DFT results

rhombohedral Al4C3(11-20) slab, thickness t = 6.6 Å by DFT-LDA -> electron affinity 3.56 eV
GeSb2S2Te2 (space group R3m), sheet, 1 layer by DFT-LDA (remark: doubtful) -> electron affinity 5.21 eV
PtS2 (space group P-3m1), sheet, 4 layers by optB88-vdW -> electron affinity 5.06 eV
MoSeTe (space group P63mc), sheet, 1 layer by HSEsol (remark: doubtful) -> electron affinity 4.10 eV
HfZrS4 (space group P2/m), sheet, 3 layers by PBE+D3(BJ) -> electron affinity 5.35 eV
MgZnO2 (space group P3m1), (11-20) surface, 6.6 Å film by HSE06@PBE -> electron affinity 3.37 eV
rhombohedral ScGeBiTe4 (space group R3m), two-dimensional crystal, 1 monolayer by r²SCAN (remark: doubtful) -> electron affinity 4.95 eV
monoclinic TiSiN2O(010) slab (space group Cc), thickness t = 11.6 Å by GGA-PBEsol -> electron affinity 3.35 eV